Calculated properties

Compound  Space group  System  Functional  Isotropic surface stress f (tensile positive) [N/m]
MgIr3Si7  No. 167  (0001) face, terminated by a half-occupied layer of Mg over 3 Si  r²SCAN  0.4
tetragonal BaNi2As2  I4/mmm  (101) surface, ending in half a plane of Ba over Ni  r²SCAN  0.9
Sc2Mg2PdPt2Zn  P-4m2  (112) surface, ending in Sc2Mg2PdPt2Zn over Sc2Mg2PdPt2Zn  r²SCAN  1.6
W4Mo5  No. 139  (110) face, terminated by WMo2 over W2Mo  r²SCAN  3.5
Hf2Ti2N3  No. 12  (100) face, terminated by a half-occupied layer of N over Hf  r²SCAN  0.1
Tl3SbS4  No. 2  (001) face, terminated by Tl over S  r²SCAN+rVV10  0.0
Y5Fe2Te2  Cmcm  (001) surface, ending in Te over Y  r²SCAN+rVV10  0.2
ZrCr2  No. 141  (001) face, terminated by a half-occupied layer of Cr over Zr  r²SCAN  -0.3
MgPt5As  No. 123  (100) face, terminated by a half-occupied layer of MgPt2 over Pt3As  r²SCAN  1.7
SrMg2Pt  No. 63  (100) face, terminated by SrMg2Pt over SrMg2Pt  r²SCAN  0.7
BaLaCuS3  No. 62  (101) face, terminated by Ba over S, S and S  r²SCAN  -0.1
FeNi3  C2/m  (001) surface, ending in half a plane of Ni over Ni and Fe  r²SCAN  1.6
HfFeGe  No. 189  (10-10) face, terminated by Hf over Ge  r²SCAN  2.0
La2Ir3Sb4  No. 62  (100) face, terminated by a half-occupied layer of La over Sb  r²SCAN  1.7
BaPt2Sb2  No. 12  (110) face, terminated by Pt over BaPtSb  r²SCAN  1.9
Sb4As2Se3  No. 12  (101) face, terminated by SbAs (out of Sb4As2Se3) over Sb3AsSe3 (out of Sb4As2Se3) and Sb4As2Se3  r²SCAN+rVV10  0.6